Simulation summary

Crystal	Theory	Remark	Result
SiBr₃CH₃(ads) → SiBr₂CH₃(ads) + Br(ads) on the Mo(110) surface	harmonic transition-state theory on rev-vdW-DF2	this method missed its lab check on barriers; further bonds break past the saddle	log10 of the forward rate constant in s⁻¹ (200 °C) 12.9; log10 of the forward rate constant in s⁻¹ (300 °C) 12.9; log10 of the forward rate constant in s⁻¹ (400 °C) 12.9; log10 of the backward rate constant in s⁻¹ (300 °C, per site at unit coverages) 0.3; log10 of the reaction probability per collision from the gas (300 °C) 0.0
the reaction CH3CHC(O)CHC* → CH3CC(O)CHC* + H* on Ru(0001)	harmonic transition-state theory on r2SCAN+rVV10//rev-vdW-DF2	the same calculation in rev-vdW-DF2 missed its lab check on barriers	log10 of the forward rate constant in s⁻¹ (200 °C) 6.4; log10 of the forward rate constant in s⁻¹ (300 °C) 7.7; log10 of the forward rate constant in s⁻¹ (400 °C) 8.6; log10 of the backward rate constant in s⁻¹ (300 °C, per site at unit coverages) 7.9